Q: What does r2SCAN give for P in an interstitial position in Al3Zr3C (Fd-3m, no. 227)?
A: The difference in total cell magnetic moment (with minus without one interstitial P atom) is 0.00 Bohr magnetons.

Q: What does r2SCAN give for P in an interstitial position in GaTi4N2 (Cmcm, no. 63)?
A: The difference in total cell magnetic moment (with minus without one interstitial P atom) is 0.00 Bohr magnetons.